Calculated properties

Q: What does LAK on r2SCAN geometries give for a Zn atom (bonded to 4 O; 2.48 Å from the defect) at interstitial H (charge -1; as a hydroxyl; nearest metals Zn at 2.5 Å, Ga at 2.6 Å, Ga at 2.6 Å, Zn at 2.7 Å and In at 3.0 Å) in am-InGaZnO4 (remark: such values missed their lab check; a learned potential made the glass; it may ionize in a larger cell; metals trap two of the electrons, and in HSE06 such forms are almost never as stable as charge +1; includes a lasting rearrangement of the glass)?
A: The quadrupole coupling C_Q of ⁶⁷Zn is 19.6 MHz.